Q: What does BSE on r²SCAN give for SiBPF10 (Cm) (element: P)?
A: The BSE core-exciton binding energy of the first P K-edge peak is 7.0 eV and the linear dichroism in P K-edge XAS is 1.925 Mb.